r²SCAN run on amorphous InGaZnO4 of low density (5.24 g/cm³), In atom (with a share of the trapped electrons; neighbours O at 2.11, 2.12, 2.15 and 2.42 Å; nearest metal Zn at 2.73 Å; 1.71 Å from the defect) at an O vacancy (charge 0; the missing O was bonded to 2 In and 2 Zn; nearest metals In at 1.7 Å, Zn at 1.9 Å, In at 2.1 Å, Zn at 2.1 Å and Ga at 3.4 Å) (remark: such values missed their lab check, which had only other elements; a learned potential made the glass) finished: QCC C_Q for In-115 = -269 MHz, asymmetry parameter of the nuclear quadrupole interaction = 0.50
LAK on r2SCAN geometries run on amorphous ternary oxide containing indium and gallium in a mole ratio of 3 to 1, In atom (bonded to 6 O at 2.07 to 2.60 Å), defect-free, quenched sample 3 (remark: such values missed their lab check, which had only other elements; a learned potential made the glass) finished: QCC C_Q for In-115 = 230 MHz
HSE06 on r2SCAN geometries run on amorphous ternary oxide containing indium and zinc in a mole ratio of 2 to 1, In atom (bonded to 5 O; to 4 O without the defect; 3.57 Å from the defect) at an O vacancy (charge +2; the missing O was bonded to 3 In; nearest metals In at 2.2 Å, In at 2.2 Å, In at 2.8 Å, In at 3.3 Å and In at 3.6 Å) (remark: such values missed their lab check, which had only other elements; a learned potential made the glass; includes a lasting rearrangement of the glass) finished: QCC C_Q for In-115 = -232 MHz
HSE06 on r2SCAN geometries run on amorphous In-Ga-Zn oxide (In:Ga:Zn = 2:2:1), In atom (bonded to 5 O; 3.41 Å from the defect) at interstitial H (charge -1; as H on metal; nearest metals In at 1.8 Å, Ga at 1.9 Å, Zn at 3.3 Å, In at 3.4 Å and In at 3.4 Å) (remark: such values missed their lab check, which had only other elements; a learned potential made the glass; usually not the lowest form at this charge; includes a lasting rearrangement of the glass) finished: QCC C_Q for In-115 = -243 MHz